[r²SCAN+U] orthorhombic manganese selenite in Pnma: bulk modulus = 88 GPa
[Boltzmann equation in PET-MAD, on a structure that the potential relaxed and DFT didn't] orthorhombic MgZn2O3 in Imm2, temperature: 300: share of the lattice thermal conductivity that is tunnelling between modes at 300 K by the Boltzmann equation in a learned potential = 0.40 %, share of the heat-carrying phonons' scattering that is by four-phonon collisions at 300 K by the Boltzmann equation in a learned potential = 7.5 %, free path beyond which half of the heat is carried at 300 K by the Boltzmann equation in a learned potential = 116.3 nm, lattice thermal conductivity along a at 300 K by the Boltzmann equation in a learned potential = 39.82 W/(m K), lattice thermal conductivity along b at 300 K by the Boltzmann equation in a learned potential = 32.41 W/(m K), lattice thermal conductivity along c at 300 K by the Boltzmann equation in a learned potential = 34.14 W/(m K)